Calculated properties

ZrTiCo2Ni2Zn2 [P-4m2] by r2SCAN (remark: doubtful: the cell and its end members may not have kept one structure) -> energy of mixing ΔE_mix (reference states: TiCoNiZn and ZrCoNiZn, both in space group I-4m2) 5.667 meV per atom